Relaxed structures from a DFT study of interstitial K near the interface of Si4O5N2 on Si(001)

They can include metastable forms and reference structures, such as a clean host or a free molecule. Learned potentials proposed many of the starting structures, and made any amorphous part.

A periodic cell (H6KN22O54Si154, charge +1), relaxed in r2SCAN:
237
Lattice="11.5491 0 0 0 11.5491 0 -0.5436 -0.5228 28.8671" pbc="T T T"
O 10.929 7.187 0.13
O 0.395 11.414 0.284
O 3.289 11.386 0.298
Si 9.208 3.779 0.532
Si 10.296 11.417 0.489
Si 5.168 3.12 0.572
Si 2.184 3.562 0.638
Si 4.929 11.313 0.613
Si 9.493 7.396 0.99
Si 4.776 7.664 1.124
Si 1.837 11.432 1.111
O 5.777 4.497 1.179
Si 2.379 7.722 1.193
Si 9.539 1.79 1.816
Si 9.568 9.579 1.931
Si 1.834 5.583 2.029
Si 5.444 1.543 2.173
Si 9.35 5.488 2.219
Si 5.552 5.747 2.183
O 5.741 8.346 2.216
Si 1.834 1.889 2.26
Si 5.58 9.987 2.445
Si 1.803 9.568 2.456
Si 7.57 1.845 3.279
Si 11.333 1.92 3.416
Si 11.4 5.593 3.406
Si 7.468 5.796 3.545
Si 11.31 9.522 3.544
Si 7.711 9.842 3.458
Si 3.649 5.655 3.569
Si 3.673 1.833 3.676
Si 3.67 9.741 3.813
Si 11.352 -0.025 4.808
Si 7.499 3.776 4.765
Si 11.359 7.547 4.812
Si 7.56 7.793 4.786
Si 7.627 0.101 4.885
Si 11.383 3.764 4.869
Si 3.705 7.641 4.903
Si 3.708 3.784 4.966
Si 3.635 0.041 5.14
Si 9.424 3.789 6.184
Si 1.733 7.616 6.201
Si 9.45 7.64 6.197
Si 5.659 7.654 6.207
Si 1.645 -0.023 6.299
Si 5.678 -0.029 6.259
Si 9.505 0.015 6.258
Si 1.741 3.758 6.262
Si 5.657 3.756 6.253
Si 5.638 1.852 7.632
Si 9.473 1.903 7.624
Si 1.746 5.707 7.594
Si 5.655 5.716 7.572
Si 9.428 5.714 7.567
Si 1.701 9.551 7.558
Si 5.622 9.568 7.58
Si 9.469 9.582 7.555
Si 1.713 1.867 7.653
Si 3.68 1.821 8.943
Si 3.7 5.703 8.93
Si 3.647 9.564 8.886
Si 7.546 9.561 8.933
Si 11.369 9.569 8.948
Si 7.545 1.835 8.978
Si 11.371 1.87 9.012
Si 7.538 5.701 8.97
Si 11.36 5.706 8.951
Si -0.169 -0.084 10.348
Si 3.656 -0.105 10.299
Si 7.527 -0.094 10.343
Si 3.685 3.744 10.277
Si -0.169 3.78 10.335
Si 7.522 3.754 10.303
Si 7.534 7.649 10.298
Si -0.172 7.656 10.296
Si 3.659 7.661 10.268
Si 5.595 3.739 11.648
Si 9.435 3.704 11.643
Si 5.582 7.713 11.621
Si 9.462 7.66 11.647
Si 1.769 -0.113 11.711
Si 5.562 -0.11 11.673
Si 9.456 -0.101 11.705
Si 1.779 3.717 11.661
Si 1.75 7.613 11.671
Si 5.531 5.747 12.861
Si 9.474 5.668 12.863
Si 5.556 1.803 13.027
Si 1.756 5.641 12.981
Si 1.749 1.806 13.079
Si 9.44 1.812 13.073
Si 1.802 9.511 13.093
Si 9.445 9.542 13.089
Si 5.61 9.57 13.12
Si 7.506 5.813 14.059
Si -0.217 5.472 14.258
Si 3.692 5.71 14.325
Si 7.472 1.753 14.388
Si -0.155 9.454 14.407
Si -0.186 1.74 14.452
Si 3.674 1.845 14.455
Si 3.709 9.491 14.536
Si 7.549 9.657 14.521
Si 7.31 3.883 15.286
Si -0.135 7.396 15.532
Si 7.508 7.585 15.603
Si -0.196 -0.212 15.82
Si 3.728 -0.078 15.826
Si -0.268 3.639 15.84
Si 3.609 3.838 15.759
Si 3.721 7.505 15.884
Si 7.613 0.007 16.06
Si 9.056 3.864 16.735
Si 5.619 4.462 16.817
Si 9.469 7.1 16.764
Si 5.757 6.816 16.95
Si 1.671 6.897 16.928
Si 1.737 0.181 17.034
H 1.724 1.679 17.073
Si 1.696 4.389 17.071
Si 5.576 -0.041 17.311
N 9.263 5.44 17.382
Si 9.661 -0.044 17.485
O 8.306 2.768 17.783
O 1.346 7.858 18.23
O 5.37 10.111 18.218
N 5.646 1.349 18.424
O 6.046 3.958 18.361
N 9.752 7.624 18.413
O 6.235 6.982 18.516
O 9.434 10.223 18.462
O 10.225 1.09 18.562
Si 6.905 2.598 18.609
O 1.978 3.708 18.551
Si 9.678 5.992 18.92
Si 1.836 -0.072 19.365
O 11.116 5.418 19.412
Si 9.357 8.92 19.416
N 3.555 -0.116 19.609
O 3.407 8.654 19.558
Si 4.423 9.926 19.55
Si 1.799 8.363 19.687
Si 4.535 1.311 19.777
Si 7.107 7.033 19.878
N 1.041 1.47 19.956
Si 1.912 3.022 20.022
N 7.779 8.629 20.025
Si 10.868 1.293 20.053
O 7.41 2.282 20.11
N 8.447 5.875 20.088
N 1.181 9.975 20.076
N 3.474 2.508 20.572
O 1.338 7.078 20.665
O 7.554 -0.344 20.834
Si 0.424 5.679 20.77
O 10.343 9.001 20.753
O 5.394 9.681 20.825
O 10.144 2.475 20.903
H 6.127 6.796 20.94
O 10.626 -0.023 20.96
O 1.298 4.274 20.965
Si 6.998 9.705 21.082
Si 7.041 1.15 21.234
Si -0.122 10.145 21.186
N 5.359 1.131 21.333
Si 8.977 5.586 21.682
H 2.863 0.488 22.049
Si 3.861 1.561 22.047
N 10.703 5.844 21.959
O 8.622 4.106 22.234
Si 9.252 2.619 22.268
O 7.984 1.615 22.465
O 8.076 6.624 22.545
O 7.295 9.21 22.617
O 0.477 10.204 22.707
Si 7.223 7.749 23.309
O 5.633 7.368 23.406
O 3.941 1.918 23.648
O 10.193 2.356 23.556
H 1.117 4.548 23.559
Si 10.924 6.099 23.633
O 10.831 7.669 24.049
H 7.115 4.29 24.248
N 0.796 5.298 24.157
Si 1.003 10.734 24.161
O 2.532 -0.274 24.278
O 9.653 5.463 24.429
O 3.245 8.022 24.392
O 0.09 0.436 24.633
Si 4.715 7.429 24.727
Si 3.603 0.81 24.823
Si 10.487 1.533 24.912
N 7.833 7.636 24.915
N 7.133 4.835 25.1
N 0.918 9.36 25.196
O 4.924 0.01 25.293
Si 8.392 5.987 25.287
O 4.599 5.917 25.384
Si 10.93 8.636 25.351
O 9.19 0.775 25.516
O 9.818 9.79 25.46
Si 2.197 8.322 25.605
Si 1.247 5.31 25.792
N 5.376 8.455 25.939
O 10.962 2.618 26.007
N 7.288 10.378 26
O 3.051 1.633 26.114
O 2.374 4.163 26.146
Si 5.767 4.986 26.081
O 1.793 6.812 26.106
Si 7.072 8.679 26.057
Si 8.901 10.899 26.224
Si 5.928 -0.261 26.552
N 5.052 3.522 26.643
O 10.908 7.757 26.699
Si 3.358 3.04 26.839
N -0.013 5.1 26.948
N 8.853 6.021 26.922
O 2.957 8.962 26.88
O 6.546 1.155 27.031
Si 4.509 8.939 27.333
Si -0.46 3.485 27.352
O 6.262 5.827 27.421
Si 10.451 6.369 27.4
O 7.458 8.22 27.567
Si 6.074 2.534 27.727
O 9.207 10.97 27.82
K 3.409 5.72 27.857
N 5.076 10.486 27.867
Si 7.612 6.63 27.951
O 0.638 2.74 28.259
O 9.823 3.579 28.316
O 7.383 3.248 28.364
O 4.629 7.856 28.546
N 3.141 2.968 28.59
H 1.459 7.379 28.631

A periodic cell (H6KN22O54Si154, net moment 1 μB), relaxed in r2SCAN:
237
Lattice="11.5491 0 0 0 11.5491 0 -0.5436 -0.5228 28.8671" pbc="T T T"
O 10.922 7.201 0.129
O 0.393 11.421 0.263
O 3.278 11.403 0.282
Si 9.204 3.787 0.534
Si 10.296 11.429 0.491
Si 5.17 3.155 0.576
Si 2.185 3.577 0.638
Si 4.919 11.342 0.611
Si 9.488 7.41 0.996
O 5.789 4.554 1.124
Si 4.769 7.689 1.127
Si 1.83 11.444 1.104
Si 2.379 7.736 1.196
Si 9.533 1.797 1.814
Si 9.563 9.594 1.934
Si 1.829 5.594 2.022
Si 5.438 1.572 2.167
Si 9.341 5.497 2.219
Si 5.548 5.768 2.177
O 5.76 8.384 2.185
Si 1.824 1.903 2.252
Si 5.584 10.02 2.441
Si 1.796 9.582 2.454
Si 7.565 1.861 3.274
Si 11.327 1.927 3.412
Si 11.393 5.611 3.4
Si 7.459 5.806 3.545
Si 11.306 9.537 3.547
Si 7.71 9.854 3.462
Si 3.646 5.656 3.556
Si 3.664 1.845 3.668
Si 3.67 9.749 3.8
Si 11.348 -0.014 4.813
Si 7.491 3.789 4.767
Si 11.352 7.56 4.815
Si 7.564 7.803 4.787
Si 7.626 0.117 4.885
Si 11.374 3.778 4.862
Si 3.701 7.65 4.893
Si 3.698 3.794 4.964
Si 3.634 0.048 5.131
Si 9.418 3.798 6.183
Si 1.732 7.628 6.198
Si 9.447 7.649 6.202
Si 5.655 7.666 6.202
Si 1.646 -0.015 6.297
Si 5.674 -0.017 6.255
Si 9.501 0.026 6.261
Si 1.731 3.77 6.259
Si 5.649 3.77 6.253
Si 1.708 1.878 7.648
Si 5.632 1.864 7.628
Si 9.471 1.916 7.623
Si 1.74 5.718 7.589
Si 5.647 5.729 7.568
Si 9.429 5.723 7.566
Si 1.702 9.56 7.556
Si 5.617 9.58 7.575
Si 9.462 9.593 7.554
Si 3.675 1.832 8.94
Si 3.694 5.715 8.929
Si 11.358 5.712 8.95
Si 3.644 9.572 8.888
Si 7.54 9.573 8.932
Si 11.365 9.579 8.944
Si 7.54 1.847 8.975
Si 11.368 1.876 9.011
Si 7.534 5.712 8.964
Si -0.172 -0.075 10.348
Si 3.652 -0.095 10.299
Si 7.521 -0.082 10.342
Si -0.167 3.787 10.336
Si 3.681 3.755 10.277
Si 7.518 3.765 10.3
Si -0.176 7.665 10.294
Si 3.655 7.669 10.273
Si 7.53 7.659 10.296
Si 5.591 3.75 11.645
Si 9.432 3.713 11.639
Si 5.58 7.72 11.621
Si 9.458 7.67 11.643
Si 1.765 -0.106 11.71
Si 5.557 -0.099 11.672
Si 9.451 -0.091 11.702
Si 1.777 3.723 11.663
Si 1.745 7.622 11.67
Si 9.471 5.678 12.86
Si 5.529 5.755 12.861
Si 5.551 1.813 13.025
Si 1.753 5.649 12.98
Si 1.747 1.813 13.081
Si 9.436 1.821 13.07
Si 1.798 9.52 13.09
Si 5.606 9.581 13.118
Si 9.441 9.551 13.086
Si 7.505 5.819 14.059
Si -0.221 5.483 14.257
Si 3.688 5.719 14.325
Si 7.467 1.763 14.387
Si -0.16 9.463 14.405
Si -0.19 1.75 14.452
Si 3.671 1.854 14.457
Si 3.704 9.499 14.534
Si 7.545 9.665 14.521
Si 7.306 3.892 15.289
Si -0.14 7.406 15.532
Si 7.503 7.592 15.603
Si -0.202 -0.202 15.818
Si 3.725 -0.07 15.826
Si -0.271 3.65 15.838
Si 3.605 3.847 15.76
Si 3.716 7.516 15.884
Si 7.609 0.015 16.057
Si 9.053 3.874 16.735
Si 5.614 4.471 16.817
Si 9.465 7.111 16.762
Si 5.752 6.823 16.948
Si 1.667 6.906 16.926
Si 1.732 0.191 17.031
H 1.718 1.688 17.082
Si 1.691 4.401 17.067
Si 5.573 -0.033 17.308
N 9.258 5.45 17.384
Si 9.656 -0.034 17.481
O 8.305 2.782 17.791
O 1.341 7.867 18.232
O 5.368 10.122 18.224
N 5.643 1.358 18.426
O 6.04 3.968 18.365
N 9.747 7.635 18.415
O 6.23 6.993 18.518
O 9.433 10.237 18.467
O 10.219 1.101 18.563
Si 6.9 2.609 18.609
O 1.971 3.722 18.552
Si 9.673 6.003 18.919
Si 1.831 -0.061 19.36
O 11.11 5.429 19.416
Si 9.353 8.931 19.415
N 3.549 -0.106 19.612
O 3.402 8.665 19.564
Si 4.419 9.937 19.552
Si 1.793 8.374 19.687
Si 4.53 1.321 19.774
Si 7.103 7.044 19.877
N 1.035 1.481 19.957
Si 1.906 3.033 20.02
N 7.774 8.641 20.025
Si 10.862 1.304 20.052
O 7.402 2.294 20.112
N 8.443 5.887 20.089
N 1.175 9.985 20.076
N 3.469 2.519 20.57
O 1.334 7.089 20.668
O 7.548 -0.333 20.836
Si 0.419 5.69 20.772
O 10.338 9.013 20.755
O 5.388 9.692 20.828
O 10.138 2.486 20.904
H 6.125 6.808 20.941
O 10.62 -0.011 20.961
O 1.294 4.285 20.967
Si 6.993 9.716 21.082
Si 7.034 1.162 21.234
Si -0.127 10.157 21.186
N 5.352 1.141 21.333
Si 8.973 5.599 21.683
H 2.857 0.497 22.046
Si 3.853 1.57 22.045
N 10.698 5.855 21.961
O 8.617 4.117 22.233
Si 9.246 2.63 22.268
O 7.977 1.627 22.466
O 8.07 6.637 22.544
O 7.291 9.221 22.618
O 0.471 10.218 22.706
Si 7.217 7.761 23.311
O 5.627 7.381 23.404
O 3.931 1.931 23.643
O 10.186 2.367 23.556
H 1.115 4.566 23.561
Si 10.919 6.112 23.635
O 10.823 7.683 24.045
H 7.111 4.303 24.245
N 0.793 5.316 24.158
Si 0.995 10.748 24.162
O 2.525 -0.261 24.276
O 9.646 5.476 24.427
O 3.239 8.033 24.387
O 0.084 0.451 24.633
Si 4.71 7.442 24.727
Si 3.597 0.823 24.821
Si 10.479 1.546 24.915
N 7.827 7.649 24.914
N 7.128 4.849 25.097
N 0.911 9.371 25.191
O 4.92 0.022 25.282
Si 8.386 6 25.29
O 4.595 5.929 25.38
Si 10.923 8.649 25.35
O 9.183 0.785 25.512
O 9.811 9.804 25.456
Si 2.192 8.335 25.604
Si 1.246 5.324 25.795
N 5.368 8.471 25.935
O 10.95 2.634 26.006
N 7.281 10.391 25.994
O 3.045 1.647 26.108
O 2.373 4.177 26.141
Si 5.762 4.997 26.08
O 1.793 6.827 26.107
Si 7.064 8.692 26.056
Si 8.893 10.911 26.226
Si 5.92 -0.248 26.548
N 5.049 3.533 26.638
O 10.902 7.768 26.694
Si 3.355 3.052 26.84
N -0.018 5.114 26.945
N 8.848 6.034 26.922
O 2.951 8.99 26.869
O 6.537 1.169 27.019
Si 4.5 8.957 27.333
Si -0.46 3.498 27.356
O 6.26 5.844 27.413
Si 10.446 6.381 27.402
O 7.453 8.233 27.563
Si 6.074 2.547 27.728
O 9.201 10.98 27.818
K 3.41 5.722 27.869
N 5.068 10.504 27.86
Si 7.608 6.644 27.956
O 0.654 2.755 28.24
O 7.396 3.257 28.339
O 9.832 3.591 28.327
O 4.615 7.865 28.532
N 3.142 2.982 28.584
H 1.463 7.394 28.631

A periodic cell (H6KN22O54Si154, charge -1), relaxed in r2SCAN:
237
Lattice="11.5491 0 0 0 11.5491 0 -0.5436 -0.5228 28.8671" pbc="T T T"
O 10.922 7.207 0.125
O 0.401 11.421 0.243
O 3.278 11.413 0.269
Si 9.206 3.786 0.533
Si 10.304 11.433 0.492
Si 5.168 3.172 0.577
Si 2.187 3.582 0.64
Si 4.918 11.361 0.61
Si 9.488 7.416 1.001
O 5.782 4.594 1.075
Si 4.769 7.705 1.125
Si 1.832 11.45 1.097
Si 2.385 7.745 1.195
Si 9.536 1.797 1.811
Si 9.566 9.602 1.936
Si 1.832 5.599 2.014
O 5.792 8.412 2.143
Si 5.442 1.589 2.163
Si 1.821 1.909 2.245
Si 9.342 5.497 2.215
Si 5.545 5.78 2.167
Si 5.596 10.039 2.434
Si 1.799 9.589 2.452
Si 7.569 1.869 3.269
Si 11.328 1.927 3.409
Si 11.394 5.622 3.393
Si 3.649 5.653 3.545
Si 7.457 5.807 3.537
Si 11.309 9.544 3.548
Si 7.716 9.858 3.466
Si 3.664 1.849 3.661
Si 3.68 9.748 3.788
Si 11.352 -0.011 4.817
Si 7.49 3.793 4.766
Si 11.353 7.565 4.816
Si 7.571 7.803 4.785
Si 7.632 0.125 4.885
Si 11.372 3.783 4.854
Si 3.703 7.652 4.888
Si 3.697 3.796 4.961
Si 3.641 0.046 5.123
Si 9.419 3.8 6.179
Si 1.735 7.632 6.197
Si 5.659 7.668 6.197
Si 9.45 7.65 6.205
Si 1.654 -0.017 6.293
Si 5.678 -0.014 6.252
Si 9.505 0.029 6.263
Si 1.729 3.774 6.255
Si 5.648 3.776 6.25
Si 1.711 1.881 7.64
Si 5.633 1.868 7.624
Si 9.475 1.92 7.621
Si 1.741 5.721 7.584
Si 5.646 5.732 7.564
Si 9.434 5.723 7.563
Si 1.708 9.56 7.554
Si 5.62 9.583 7.57
Si 9.462 9.596 7.552
Si 3.676 1.834 8.936
Si 3.694 5.718 8.927
Si 11.362 5.71 8.947
Si 3.649 9.57 8.889
Si 7.542 9.577 8.93
Si 11.367 9.581 8.941
Si 7.542 1.85 8.971
Si 11.371 1.876 9.007
Si 7.536 5.714 8.959
Si -0.17 -0.074 10.347
Si 3.653 -0.093 10.298
Si 7.521 -0.08 10.34
Si -0.161 3.786 10.335
Si 3.683 3.757 10.275
Si 7.52 3.768 10.296
Si -0.174 7.665 10.29
Si 3.657 7.669 10.276
Si 7.532 7.661 10.292
Si 9.435 3.712 11.634
Si 5.593 3.751 11.641
Si 5.584 7.719 11.619
Si 9.461 7.671 11.637
Si 1.766 -0.106 11.707
Si 5.558 -0.097 11.67
Si 9.453 -0.09 11.698
Si 1.781 3.721 11.662
Si 1.747 7.622 11.666
Si 9.474 5.679 12.854
Si 5.533 5.754 12.859
Si 5.551 1.815 13.021
Si 1.756 5.65 12.977
Si 1.751 1.812 13.079
Si 9.437 1.821 13.067
Si 1.8 9.52 13.084
Si 5.608 9.582 13.114
Si 9.441 9.552 13.082
Si 7.508 5.818 14.058
Si -0.218 5.484 14.255
Si 3.691 5.721 14.325
Si -0.189 1.751 14.45
Si 7.468 1.765 14.385
Si -0.158 9.463 14.401
Si 3.675 1.855 14.456
Si 3.704 9.498 14.531
Si 7.547 9.664 14.521
Si 7.307 3.892 15.29
Si -0.139 7.407 15.53
Si 7.503 7.591 15.602
Si -0.204 -0.202 15.815
Si 3.727 -0.07 15.823
Si -0.268 3.652 15.836
Si 3.607 3.847 15.759
Si 3.716 7.518 15.884
Si 7.611 0.014 16.053
Si 9.056 3.875 16.732
Si 5.616 4.472 16.816
Si 9.465 7.112 16.756
Si 5.752 6.821 16.944
Si 1.667 6.906 16.921
Si 1.732 0.192 17.026
H 1.714 1.689 17.091
Si 1.691 4.406 17.061
Si 5.577 -0.033 17.302
N 9.259 5.451 17.385
Si 9.657 -0.032 17.475
O 8.309 2.786 17.797
O 1.341 7.868 18.232
O 5.373 10.124 18.228
N 5.646 1.357 18.426
O 6.04 3.968 18.369
N 9.748 7.636 18.415
O 6.23 6.995 18.517
O 9.436 10.242 18.471
O 10.219 1.102 18.564
Si 6.902 2.611 18.607
O 1.97 3.727 18.552
Si 9.674 6.005 18.916
Si 1.831 -0.06 19.353
O 11.11 5.43 19.418
Si 9.354 8.933 19.411
N 3.55 -0.105 19.613
O 3.403 8.667 19.568
Si 4.42 9.939 19.551
Si 1.793 8.375 19.683
Si 4.532 1.322 19.77
Si 7.105 7.046 19.873
Si 10.863 1.306 20.048
N 1.036 1.484 19.957
Si 1.906 3.036 20.015
N 7.776 8.644 20.025
O 7.402 2.296 20.112
N 8.445 5.889 20.089
N 1.176 9.987 20.073
N 3.469 2.521 20.566
O 1.335 7.091 20.669
O 7.549 -0.331 20.838
Si 0.42 5.692 20.771
O 10.338 9.015 20.755
O 5.388 9.693 20.829
O 10.139 2.487 20.902
H 6.13 6.811 20.94
O 10.621 -0.008 20.962
O 1.296 4.288 20.968
Si 6.993 9.716 21.08
Si 7.033 1.163 21.232
Si -0.126 10.159 21.182
N 5.352 1.141 21.331
Si 8.974 5.601 21.682
H 2.855 0.498 22.041
Si 3.852 1.571 22.039
N 10.699 5.856 21.961
O 8.618 4.12 22.232
Si 9.246 2.632 22.266
O 7.976 1.63 22.465
O 8.07 6.638 22.543
O 7.291 9.222 22.616
O 0.473 10.222 22.701
Si 7.216 7.762 23.31
O 5.626 7.382 23.4
O 3.929 1.934 23.636
O 10.186 2.368 23.553
H 1.127 4.585 23.56
Si 10.919 6.116 23.636
O 10.816 7.689 24.038
H 7.113 4.306 24.244
N 0.796 5.328 24.16
Si 0.996 10.75 24.158
O 2.526 -0.26 24.27
O 9.646 5.48 24.426
O 3.237 8.031 24.382
O 0.086 0.454 24.628
Si 4.709 7.444 24.726
Si 3.598 0.826 24.816
Si 10.481 1.55 24.915
N 7.826 7.653 24.912
N 7.127 4.853 25.093
N 0.91 9.371 25.183
O 4.923 0.029 25.274
Si 8.386 6.004 25.29
Si 10.921 8.652 25.346
O 4.596 5.932 25.377
O 9.185 0.787 25.511
O 9.812 9.809 25.451
Si 2.193 8.34 25.601
Si 1.25 5.331 25.799
N 5.367 8.479 25.927
O 10.954 2.639 26.001
N 7.282 10.395 25.989
O 3.041 1.652 26.097
O 2.376 4.182 26.134
Si 5.762 4.999 26.08
O 1.802 6.833 26.113
Si 7.061 8.697 26.054
Si 8.894 10.914 26.228
Si 5.92 -0.243 26.546
N 5.05 3.535 26.631
O 10.904 7.769 26.686
Si 3.355 3.054 26.837
N -0.018 5.12 26.941
N 8.849 6.039 26.919
O 2.95 9.015 26.852
O 6.537 1.175 27.011
Si 4.497 8.966 27.328
Si -0.457 3.501 27.355
O 6.263 5.849 27.408
Si 10.446 6.385 27.402
O 7.452 8.238 27.559
Si 6.074 2.55 27.73
O 9.203 10.981 27.816
K 3.417 5.708 27.888
N 5.068 10.511 27.853
Si 7.61 6.649 27.959
O 0.66 2.762 28.232
O 7.401 3.26 28.328
O 9.83 3.592 28.317
O 4.601 7.863 28.512
N 3.141 2.978 28.573
H 1.469 7.405 28.629

A periodic cell (H6KN22O54Si154, net moment 1 μB), relaxed in r2SCAN:
237
Lattice="11.5491 0 0 0 11.5491 0 -0.5436 -0.5228 28.8671" pbc="T T T"
O 10.939 7.208 0.161
K 2.282 5.137 0.269
O 0.342 11.427 0.347
O 3.445 11.144 0.51
Si 10.262 11.449 0.522
Si 9.352 3.811 0.582
O 4.847 6.025 0.616
Si 5.176 3.183 0.736
Si 4.53 7.618 0.746
Si 5.078 11.189 0.703
Si 1.894 0.096 0.998
Si 9.501 7.442 1.008
Si 2.273 7.943 1.275
O 5.658 8.026 1.844
Si 9.547 1.798 1.859
Si 5.313 5.171 2.001
Si 9.572 9.585 1.972
Si 5.522 1.458 2.168
Si 1.837 2.118 2.208
Si 9.312 5.52 2.225
Si 5.638 9.616 2.349
Si 1.794 9.823 2.451
Si 1.695 6.333 2.858
Si 7.59 1.747 3.309
Si 11.378 1.904 3.414
Si 7.296 5.598 3.386
Si 7.678 9.636 3.458
Si 3.673 1.772 3.602
Si 11.197 5.64 3.621
Si 11.332 9.532 3.561
Si 3.697 5.583 3.676
Si 3.72 9.621 3.742
Si 7.486 7.599 4.737
Si 11.341 -0.031 4.823
Si 7.477 3.679 4.76
Si 7.593 -0.047 4.853
Si 11.347 3.71 4.917
Si 3.72 7.59 4.941
Si 11.286 7.602 4.922
Si 3.704 3.666 4.987
Si 3.664 -0.047 5.054
Si 5.663 -0.07 6.248
Si 9.468 -0.046 6.244
Si 9.385 3.742 6.208
Si 1.724 7.573 6.217
Si 5.657 7.63 6.246
Si 9.349 7.603 6.23
Si 1.677 -0.083 6.255
Si 1.731 3.708 6.273
Si 5.648 3.706 6.268
Si 1.716 1.8 7.634
Si 5.634 1.803 7.636
Si 9.429 1.842 7.621
Si 1.739 5.662 7.601
Si 5.645 5.675 7.58
Si 9.408 5.671 7.584
Si 1.702 9.516 7.557
Si 9.404 9.549 7.574
Si 5.626 9.55 7.599
Si 3.674 1.783 8.942
Si 3.692 5.665 8.934
Si 11.351 5.661 8.949
Si 3.642 9.534 8.89
Si 11.347 9.521 8.923
Si 7.526 1.797 8.999
Si 11.358 1.809 8.982
Si 7.522 5.67 8.983
Si 7.521 9.557 8.976
Si -0.185 -0.131 10.333
Si 3.653 -0.136 10.304
Si -0.176 3.726 10.315
Si 3.68 3.708 10.277
Si 7.511 3.725 10.312
Si -0.178 7.618 10.285
Si 3.655 7.629 10.264
Si 7.522 7.623 10.306
Si 7.512 -0.11 10.381
Si 9.434 3.675 11.636
Si 9.46 7.634 11.638
Si 5.572 7.69 11.625
Si 1.757 -0.145 11.701
Si 5.546 -0.128 11.696
Si 9.455 -0.125 11.712
Si 1.769 3.685 11.652
Si 5.585 3.717 11.655
Si 1.744 7.585 11.661
Si 9.478 5.645 12.854
Si 5.526 5.729 12.865
Si 5.55 1.789 13.04
Si 1.754 5.615 12.972
Si 1.743 1.779 13.07
Si 9.442 1.792 13.071
Si 1.8 9.48 13.083
Si 5.605 9.545 13.126
Si 9.446 9.513 13.084
Si 7.51 5.804 14.049
Si -0.215 5.461 14.254
Si 3.686 5.697 14.326
Si -0.186 1.728 14.447
Si 7.476 1.746 14.386
Si -0.154 9.43 14.396
Si 3.663 1.831 14.454
Si 3.702 9.469 14.534
Si 7.553 9.633 14.515
Si 7.324 3.882 15.282
Si -0.129 7.382 15.534
Si 7.523 7.567 15.609
Si -0.191 -0.232 15.797
Si 3.721 -0.097 15.815
Si -0.262 3.632 15.831
Si 3.605 3.827 15.757
Si 3.726 7.493 15.893
Si 7.622 -0.012 16.039
Si 9.073 3.873 16.73
Si 5.621 4.458 16.8
Si 9.486 7.094 16.781
Si 1.674 6.9 16.939
Si 1.732 0.17 17.023
Si 5.773 6.808 16.96
H 1.719 1.668 17.056
Si 1.694 4.395 17.062
Si 5.584 -0.058 17.276
N 9.289 5.435 17.412
Si 9.673 -0.056 17.455
O 8.315 2.757 17.745
O 1.347 7.859 18.244
O 5.382 10.103 18.199
O 6.054 3.954 18.342
N 5.652 1.348 18.364
N 9.781 7.63 18.423
O 10.253 1.105 18.493
O 1.968 3.722 18.543
O 6.274 6.955 18.524
O 9.456 10.228 18.455
Si 6.911 2.591 18.563
Si 9.711 6.001 18.947
Si 1.84 -0.064 19.354
Si 9.38 8.932 19.421
O 11.146 5.437 19.454
Si 4.434 9.93 19.533
N 3.561 -0.114 19.567
O 3.414 8.663 19.551
Si 4.544 1.312 19.715
Si 1.806 8.375 19.698
N 1.048 1.485 19.937
Si 7.142 7.033 19.892
Si 10.869 1.323 19.994
Si 1.927 3.032 20.01
N 7.797 8.636 20.015
O 7.422 2.279 20.057
N 8.498 5.902 20.128
N 1.192 9.991 20.087
N 3.498 2.511 20.518
O 1.369 7.093 20.686
O 7.578 -0.341 20.793
O 10.123 2.516 20.807
Si 0.461 5.691 20.81
O 10.359 9.034 20.765
O 5.409 9.689 20.803
O 10.601 0.007 20.889
O 1.343 4.285 20.972
H 6.159 6.8 20.952
Si 7.013 9.715 21.065
Si 7.052 1.149 21.18
Si -0.121 10.204 21.187
N 5.376 1.112 21.253
Si 9.032 5.626 21.733
H 2.883 0.508 22.02
Si 3.9 1.562 21.988
N 10.769 5.857 22.027
Si 9.251 2.637 22.192
O 8.656 4.135 22.237
O 7.976 1.645 22.407
O 8.114 6.667 22.572
O 7.315 9.244 22.602
O 0.466 10.381 22.701
Si 7.238 7.793 23.324
O 10.222 2.292 23.423
O 5.648 7.412 23.384
O 4.064 1.947 23.555
H 1.365 4.798 23.68
Si 10.99 6.147 23.712
O 10.821 7.73 24.068
Si 1 10.87 24.177
O 2.537 -0.135 24.284
H 7.101 4.369 24.322
N 0.898 5.444 24.302
O 3.231 8.053 24.362
O 9.689 5.518 24.467
O 0.103 0.557 24.723
Si 4.717 7.486 24.706
Si 3.62 0.964 24.803
Si 10.436 1.613 24.865
N 7.848 7.726 24.927
N 0.89 9.459 25.141
N 7.143 4.946 25.151
Si 8.416 6.069 25.31
O 4.898 0.216 25.449
O 4.628 5.993 25.378
Si 10.922 8.719 25.357
O 9.168 0.841 25.503
O 9.801 9.866 25.476
Si 2.21 8.482 25.571
O 10.705 2.866 25.841
O 2.992 1.995 25.87
N 5.378 8.575 25.858
Si 1.392 5.521 25.95
Si 7.061 8.792 26.048
N 7.269 10.506 26.02
Si 5.779 5.125 26.159
Si 8.891 10.979 26.245
O 1.835 7.049 26.258
O 2.553 4.477 26.429
Si 5.942 -0.125 26.668
N 5.172 3.625 26.73
O 10.91 7.849 26.718
O 2.969 9.38 26.668
Si 3.5 3.2 26.839
N 8.887 6.104 26.944
N 0.039 5.188 26.995
Si -0.434 3.53 27.233
Si 4.455 9.083 27.208
O 6.512 1.26 27.288
Si 10.477 6.45 27.422
O 6.308 5.974 27.457
O 7.471 8.334 27.557
O 9.195 -0.504 27.84
O 0.796 2.644 27.77
Si 6.15 2.728 27.912
N 5.144 10.499 27.912
Si 7.65 6.753 27.961
O 4.333 7.866 28.25
O 7.546 3.4 28.395
O 10.071 3.522 28.45
N 3.276 2.564 28.451
Si 1.773 1.618 28.613
H 1.163 7.223 28.785
